{"formula": "NbCaSi2O7", "sg": "C2", "case": "neutral hydrogen in an interstitial position, supercell of 33 atoms", "xc": "HSE06", "mean density of states in a window of roughly ±0.4 eV centred on EF [states/eV per atom]": 0.260}
{"formula": "Ga2PdPtZr2", "sg": "P-6m2", "case": "(11-20) slab, film thickness 11.2 Å", "xc": "LDA", "remark": "doubtful: it includes the strain energy of another functional's geometry", "surface formation energy [J m⁻²]": 2.1}
{"formula": "SnGa3Ir4Ca2", "sg": "P-4m2", "case": "neutral vacant iridium site (site 1 of 3), supercell of 30 atoms", "xc": "HSE06", "mean density of states in a window of roughly ±0.4 eV centred on EF [states/eV per atom]": 0.338}
{"formula": "MnCO3", "sg": "P2/c", "case": "(010) slab, film thickness 14.3 Å", "xc": "vdW-DF-C09", "remark": "not the ground state", "VBM depth below vacuum [eV]": 5.1}
{"formula": "Ga3PAs2", "sg": "C2/m", "xc": "SevenNet-l3i5 (machine-learned potential)", "Voigt–Reuss–Hill shear modulus [GPa]": 27.80, "Young's modulus E in the Hill approximation [GPa]": 74.15, "ν (Hill average)": 0.334, "longitudinal wave speed cL in a polycrystal [km s⁻¹]": 4.383, "transverse wave speed cT in a polycrystalline solid [km s⁻¹]": 2.190, "ΘD (elastic) [K]": 276.0}
{"formula": "In2Ag2S3Se", "sg": "C2", "case": "substitutional chlorine impurity at the sulfur site (site 1 of 2), 1 out of 12", "xc": "r²SCAN", "unit cell dimension a [angstrom]": 13.06, "b-axis length [angstrom]": 5.923, "cell length c [angstrom]": 6.034, "average bond length at the dopant site (4 nearest neighbors) [angstrom]": 2.886, "atomic volume change ΔΩ/Ω0 [%]": 2.147}
{"formula": "ZnHgBe2S4", "sg": "Cm", "case": "(010) slab, film thickness 5.5 Å", "xc": "HSEsol", "calculated band-gap energy [eV]": 3.1}
{"formula": "Pt2Sn3", "sg": "P63/mmc", "case": "Re substituting for Sn (6-fold site), 16.7% Re", "xc": "LDA", "mean density of states in a window of roughly ±0.4 eV centred on EF [states/eV per atom]": 0.470, "spin polarization near the Fermi level [%]": -0.24, "total magnetic moment per cell [Bohr magnetons]": 1.398, "largest atomic spin magnetic moment [Bohr magnetons]": 1.083}
{"formula": "Ga2Pt2Ca", "sg": "P4/nmm", "case": "(100) slab, film thickness 6.1 Å", "xc": "vdW-DF3-opt2", "work function φ [eV]": 4.1}
{"formula": "chalcopyrite AgInSe2", "sg": "I-42d", "xc": "HSE03", "calculated width of the largest electronic gap close to EF [eV]": 0.807, "calculated highest occupied to lowest unoccupied eigenvalue gap [eV]": 0.807, "expt.": "band gap = 1.18 eV"}
{"formula": "In2HgCu2S5", "sg": "Cm", "case": "(010) slab, film thickness 5.9 Å", "xc": "HISS", "VBM depth below vacuum [eV]": 5.4}
{"formula": "Co2Mn3", "sg": "C2/m", "case": "(100) slab, film thickness 8.2 Å", "xc": "LDA", "remark": "doubtful", "work function φ [eV]": 4.5}
{"formula": "ZnCd7Se8", "sg": "Cm", "case": "neutral vacant selenium site (site 2 of 8), supercell size: 32 atoms, reference: pure elements", "xc": "PET-MAD-S 1.6+D3(BJ) (machine-learned potential)", "E_f [eV]": 2.9}
{"formula": "Pd3Te2Se2", "sg": "Cm", "xc": "r²SCAN", "formation energy per atom [eV/atom]": -0.3}
{"formula": "CePt", "sg": "Cmcm", "case": "(110) surface, 7.2 Å film", "xc": "PBEsol", "mean distance to the closest neighbouring atom [angstrom]": 2.819, "separation of the film's two opposite outermost atomic planes [angstrom]": 5.907, "smallest interatomic separation [angstrom]": 2.797}
{"formula": "CuBa2Ge3", "sg": "Fmmm", "case": "neutral vacant germanium site (site 2 of 2), supercell of 24 atoms", "xc": "r²SCAN", "mean radial displacement of the defect's first coordination shell (positive outward) [angstrom]": 0.158, "maximum host-atom displacement [angstrom]": 0.377}
{"formula": "CaGeO3", "sg": "R-3", "case": "neutral Ge vacancy, 40-atom cell", "xc": "r²SCAN", "mean radial displacement of the defect's first coordination shell (positive outward) [angstrom]": 0.282, "maximum host-atom displacement [angstrom]": 0.397}
{"formula": "YMg15", "sg": "P-6m2", "case": "substitutional cadmium impurity at the magnesium site (site 1 of 5), 1 out of 45", "xc": "HSE06", "mean density of states in a window of roughly ±0.4 eV centred on EF [states/eV per atom]": 0.392}
{"formula": "PtIn5", "sg": "I4/mcm", "case": "(110) surface, 7.0 Å film", "xc": "HISS", "calculated band-gap energy [eV]": 0.0}
{"formula": "B5As3Sb2", "sg": "C2", "xc": "PET-MAD-S 1.6 (machine-learned potential)", "remark": "without LO-TO splitting", "maximum zone-center phonon frequency (no LO-TO splitting) [cm-1]": 662}
{"formula": "half-Heusler PtTiGe", "sg": "F-43m", "case": "substitutional yttrium impurity at the titanium site, 1 out of 8", "xc": "HSE06", "calculated width of the largest electronic gap close to EF [eV]": 1.353, "calculated highest occupied to lowest unoccupied eigenvalue gap [eV]": 0.000}
{"formula": "AlAgS2", "sg": "P3m1", "case": "substitutional platinum impurity at the aluminum site, 1 out of 9", "xc": "HSE06", "calculated width of the largest electronic gap close to EF [eV]": 1.864, "calculated highest occupied to lowest unoccupied eigenvalue gap [eV]": 0.000, "total magnetic moment per cell [Bohr magnetons]": 1, "largest atomic spin magnetic moment [Bohr magnetons]": 0.448, "expt.": "undoped AlAgS2 (chalcopyrite, I-42d): band gap = 3.13 eV"}
{"formula": "ThCr2Si2-type Ru2BaAs2", "sg": "I4/mmm", "case": "(101) slab, film thickness 3.9 Å", "xc": "r²SCAN", "surface formation energy [J m⁻²]": 1.3}
{"formula": "BaZnCO3F2", "sg": "P63/m", "case": "H substituting for F, 1 in 12", "xc": "HSE06", "calculated width of the largest electronic gap close to EF [eV]": 6.194, "calculated highest occupied to lowest unoccupied eigenvalue gap [eV]": 6.194}